First-principles data

According to HSE06, LaRhSn2(001) (Cmcm) (slab thickness = 9.2 Å) has a vacuum work function of 4.1 eV.
According to PBEsol, neutral V(Li) in double perovskite LiLa2SbO6 (calculated in a cell of 40 atoms) has a net magnetic moment of the simulation cell (spin only) of 0.996 μB and a highest spin magnetic moment among all atomic sites of 0.073 μB.
At the PBEsol level, ZrNiSi(001) (P4/nmm) (slab thickness = 19.0 Å) shows a vacuum work function of 3.1 eV.
According to PBE0, In5Ga2As3Sb4 (Cm) has a calculated widest band gap in the vicinity of the Fermi level of 0.503 eV and a calculated gap between the highest occupied and lowest unoccupied levels of 0.503 eV.
At the TM level, Sc(Ir) in CsCl-type IrAl (3.12% Sc substitution) shows a density of electronic states g(E) within roughly 0.4 eV on either side of the Fermi level of 0.361 states/eV per atom.
According to HSE06, neutral V(S) in Ag2ZnSnS2Te2 (Fmm2) (32 atoms per supercell, pure elements as reference) (remark: doubtful: it includes the strain energy of another functional's geometry) has an energy of formation of 1.6 eV.
According to r2SCAN, F(C) in tetragonal yttrium dicarbide (I4/mmm) (sublattice concentration 1/16) has an a of 3.712 Å, a c-axis lattice parameter of 6.184 Å, a d_avg (doped site to nearest atom) of 2.232 Å and a volumetric strain based on volume per atom of 1.939 %.
According to r2SCAN, a neutral Rh-on-Ta antisite in TaRu2Rh (P4/mmm) (32-atom cell) has an average displacement of first-nearest-neighbor atoms away from the defect site of -0.042 Å and a max. displacement of host atoms of 0.048 Å.
At the SevenNet-0+D3(BJ) (machine-learned potential) level, ordered ZnS0.8Se0.2 (I-4) shows a Hill shear modulus of 28.58 GPa, a Hill-averaged Young's modulus of 75.96 GPa, an elastic stiffness constant C11 of 105.2 GPa, an elastic stiffness constant C12 of 54.30 GPa, an elastic stiffness constant C13 of 62.33 GPa and an elastic stiffness constant C33 of 97.12 GPa.
According to LDA, F(C) in Ti2GaC MAX phase (sublattice concentration 1/8) has a density of electronic states g(E) within roughly 0.4 eV on either side of the Fermi level of 0.431 states/eV per atom.
At the PBEsol level, Fe(Cu) in Cu2CdSnTe4 (I-42m) (sublattice concentration 1/8) (remark: doubtful: the moment doesn't fit the electron count, so bands are partly filled on this k-mesh) shows a calculated gap between the highest occupied and lowest unoccupied levels of 0.000 eV.
According to BEEF-vdW, BaSrZnSeO6 (F-43m) has a mean atomic volume of 13 Å³ per atom.
According to HSE06, the (100) surface of ScPt2Zn (I-4m2) (5.7 Å film) has a calculated band gap Eg of 0.0 eV.
At the r2SCAN level, ordered Sn0.5Si0.125Ge0.375 (P3m1) shows a density of 5.284 g/cm³, an average nearest-neighbor distance of 2.533 Å, an a of 4.305 Å, a c-axis lattice parameter of 14.11 Å, a mean separation ⟨d⟩ between germanium and its 4 closest neighbors of 2.592 Å and a mean separation ⟨d⟩ between silicon and its 4 closest neighbors of 2.569 Å.
At the PBEsol level, Hf4Sb2AsP(11-20) (P-3m1) (slab thickness = 7.6 Å) shows an E_surf of 1.7 J m⁻².
At the HSE03 level, Lu substituting for Ta in Ba2BiTaO6 (R-3) (1 in 4) (remark: doubtful) shows a net magnetic moment of the simulation cell (spin only) of 0.250 μB and a highest spin magnetic moment among all atomic sites of 0.029 μB.